compound & case & method & remark & electron affinity [eV] \\
\hline
Bi2 Ge1 Te4 & isolated sheet, +0.5% uniaxial strain in its plane, at right angles to a shortest lattice vector & HSE06@PBE & doubtful & 4.16 \\
ordered Ge$_{0.5}$Sn$_{0.5}$I$_2$ & isolated sheet, +0.75% biaxial strain in its plane & GGA-PBE & - & 4.04 \\
Hf1 S4 Sn1 & isolated sheet & GGA-PBEsol & - & 6.26 \\
ordered GeTe$_{0.5}$Se$_{0.5}$ & isolated sheet, +2% uniaxial strain along a shortest lattice vector, other dimensions held & rSCAN & doubtful: the k-points may have missed a band edge, or a crossing of bands & 3.66 \\